When Y on Hf's site next to interstitial H in monoclinic HfO2 (P21/c) (in its lowest form at each charge) is calculated with r²SCAN (remark: the pair may not be bound; not checked against measurements), the relaxation volume for q = -2, E_F at the VBM is 11.7 Å^3, the relaxation volume in charge state -2 with the Fermi level at the conduction band minimum is 9.9 Å^3, the slope of defect formation energy vs. (001) biaxial tensile strain, charge state -2, Fermi level at VBM is -194 meV/% and the strain sensitivity of the charged-state formation energy at the VBM, q = -2, uniaxial tensile stress along [100], signed per unit tensile strain is -138 meV/%.

We ran r²SCAN on interstitial O in MoSi2 (I4/mmm) (most stable site, O next to 2 Si and 2 Mo) (remark: rough, from a coarse k-mesh) and found that its relaxation volume is 10.5 Å^3.